DFT results

| Compound | Symmetry | measured | Theory | Computed band gap [eV] |
|---|---|---|---|---|
| FeTcO₃ (iron technetium oxide) | Pna2₁ | - | r2SCAN+U | 1.0 |
| BaAl2Sb2O7 | R32 | - | r2SCANh | 4.4 |
| Ag2Se | P4/nmm | Ag2Se (phase not stated): band gap 0.15 eV (298 K, direct) | r2SCAN+D4 | 0.6 |
| Mg(ClO₄)₂ | R3̄ | - | r²SCAN | 6.8 |